Computed values

| Crystal | Symmetry | Theory | Result |
|---|---|---|---|
| Ga4Sn | I4/mmm | r²SCAN | ħω_p (intraband, unscreened) 7.86 eV; unscreened plasma energy (minimum over polarisation directions) 6.47 eV; ħω of the lowest plasmon 13.66 eV; quasi-static Q_LSPR (−ε1/ε2) at 633 nm 1.2; solar absorptance at zero transmittance 16 %; luminous transmittance of a 10 nm thick film 9 % |
| TmCo4B | P6/mmm, #191 | r²SCAN | ħω_p (intraband, unscreened) 3.41 eV; unscreened plasma energy (minimum over polarisation directions) 2.87 eV; ħω of the lowest plasmon 16.08 eV; quasi-static Q_LSPR (−ε1/ε2) at 633 nm 0.25; solar absorptance at zero transmittance 38 %; luminous transmittance of a 10 nm thick film 22 % |
| Ca3Zn4 | Cmcm, #63 | r²SCAN | ħω_p (intraband, unscreened) 3.67 eV; unscreened plasma energy (minimum over polarisation directions) 2.06 eV; ħω of the lowest plasmon 10.72 eV; quasi-static Q_LSPR (−ε1/ε2) at 633 nm 0.94; solar absorptance at zero transmittance 31 %; luminous transmittance of a 10 nm thick film 38 % |
| HfNi5Si | P4/mmm, #123 | r²SCAN | ħω_p (intraband, unscreened) 2.80 eV; unscreened plasma energy (minimum over polarisation directions) 2.65 eV; ħω of the lowest plasmon 17.25 eV; solar absorptance at zero transmittance 41 %; luminous transmittance of a 10 nm thick film 14 %; spectral width of the hyperbolic regime 0.00 eV |